Formula & Space group & Theory & Remark & Result \\
\hline
CaPo & Fm-3m & PBEsol & doubtful & static relative permittivity 13.8 \\
AlGaZnSe$_{3}$Te & P1, no. 1 & WC & - & conduction-band effective mass 0.15 m0 \\